{"compound": "ThCr2Si2-type BaRh2As2", "space_group": "I4/mmm", "method": "HSE06", "D(E) averaged from about 0.2 eV below to about 0.2 eV above EF [states/eV per atom]": 0.422}